Crystal; Space group; Theory; Result
AgTe2; P-3m1, no. 164; r2SCAN+rVV10; "flat-surface solar absorptance 16 %; plasmonic figure of merit −ε′/ε″ at 633 nm 2.08; reflectance at 633 nm 85 %; daylight transmittance at a film thickness of 10 nm 29 %; reflectance contrast between polarisations at 633 nm 6 points; avg. imaginary dielectric constant from band-to-band transitions (800–2500 nm) 47.0"
MnP-type RhSb; -; r2SCAN+rVV10; "flat-surface solar absorptance 50 %; plasmonic figure of merit −ε′/ε″ at 633 nm 0.00; reflectance at 633 nm 52 %; daylight transmittance at a film thickness of 10 nm 24 %; reflectance contrast between polarisations at 633 nm 16 points; avg. imaginary dielectric constant from band-to-band transitions (800–2500 nm) 20.1"
CaMgZn4; F-43m, no. 216; r2SCAN meta-GGA; "flat-surface solar absorptance 24 %; plasmonic figure of merit −ε′/ε″ at 300 nm 1.32; reflectance at 300 nm 66 %; daylight transmittance at a film thickness of 10 nm 14 %; reflectance contrast between polarisations at 300 nm 0 points"
SrCaInN; P4/nmm; r2SCAN+rVV10; "flat-surface solar absorptance 47 %; plasmonic figure of merit −ε′/ε″ at 1064 nm 0.00; reflectance at 1064 nm 53 %; daylight transmittance at a film thickness of 10 nm 24 %; reflectance contrast between polarisations at 1064 nm 18 points; ratio of the two largest principal plasma energies (smaller/larger) 1"